Calculated properties

Compound & Symmetry & System & Method & Remark & Result \\
\hline
Ni₅B₂ & C2/c & point defect Bᵢ & DFT (r2SCAN) & - & binding energy of an extra boron atom to the host lattice -0.13 eV; relaxation volume of one B interstitial 6.4 Å³; Δμ_tot of the cell upon incorporation of a single B atom 0.00 μ_B \\
Ga4Ge2O8(OH)F3 & Pc & - & hybrid DFT (HSE06) & - & computed bandgap energy 5.0 eV \\
Bi2FeO6 & P42/mnm & - & r2SCAN+rVV10 & - & maximum local magnetic moment 3.71 μ_B; saturation magnetic polarisation Js 0.00 T; abs(P(EF)) 0.00 %; E(lowest non-FM order) − E(FM) -7 meV per magnetic atom \\
Eu5Ru2O12 & C2/m & - & DFT (r2SCAN) & - & mean atomic volume 14 Å³ per atom \\
V16H & P-4m2 & no spin & DFT (r2SCAN) & - & E_f 0.0 eV/atom \\
RaSm2W4O16 & C2/c & - & hybrid DFT (HSE06) & 4f levels left out & computed smallest direct gap 5.52 eV; computed SOC-corrected band gap 5.46 eV \\
TiPt₁₂In₃ & Im-3m & - & DFT (r2SCAN) & - & average vacancy-set energy 1.27 eV \\
Lu₂Cu₂Sn & P4/mbm & (1 1 1) face & DFT (r2SCAN) & - & work function Φ 3.7 eV \\
gallium monoxide & Imm2 & (1 1 0) face & the study of adsorption in HSE06 (starting from r2SCAN's structures) & - & F adsorption energy (HSE06) 0.58 eV \\
Ta₃Pd₇Au₂ & I4/mmm & (1 1 8) face & DFT (r2SCAN) & - & specific surface energy 2.0 J/m² \\
Zr₄BN₂ & Cmcm & (1 3 0) face & DFT (r2SCAN) & - & specific surface energy 1.9 J/m² \\
w-aluminum nitride & - & neutral point defect V_Al & r2SCAN with the RPA's correction & - & formation energy of a neutral Al vacancy including the random phase approximation correction 10.25 eV \\
barium tungstate-II & - & (0 1 0) face & the study of adsorption in HSE06 (starting from r2SCAN's structures) & - & OH adsorption energy (HSE06) 2.14 eV \\
CeIrIn₂ & Cmcm & - & DFT (r2SCAN) & - & magnetic moment 0.0 Bohr magnetons per atom \\
antifluorite lithium oxide & - & - & hybrid DFT (HSE06) & - & computed smallest direct gap 7.10 eV \\
CdZnS₂ & P-4m2 & point defect Na_Cd & the study of a defect (r2SCAN, against HSE06's band edges, with one trapped carrier's self-interaction removed) & - & defect formation energy at mid-gap under the most favorable growth conditions 0.49 eV \\
CuZn₃InS₅ & P1 & - & DD-r2SCANH with spin-orbit coupling & - & computed bandgap energy 2.5 eV \\
NaMn₂N₃ & Cmc2₁ & - & DFT (r2SCAN) & - & shear modulus 43 GPa; E 116 GPa \\
CaGa₄O₇ & C2/c & (3 1 -1) face & DFT (r2SCAN) & - & NH₃ adsorption energy (ΔE_ads) at a cationic metal or metalloid center -1.50 eV \\
CaBiO3 & P21/c & (11-3) surface & the study of adsorption in HSE06 (starting from r2SCAN's structures) & at this coverage & OH adsorption energy (HSE06) 0.84 eV \\
LaPt₃Ga₂ & P6/mmm & (11-21) face & DFT (r2SCAN) & - & specific surface energy 1.2 J/m² \\
Zn₁₅TcO₁₆ & Cm & (1 0 -1) face & DFT (r2SCAN) & - & specific surface energy 1.2 J/m² \\
Fe4GeAs3 & Pm & - & DFT (r2SCAN) & - & E_f 0.0 eV/atom \\
trigonal dititanium carbide & R-3m & - & DFT (r2SCAN) & - & computed bandgap energy 0.0 eV \\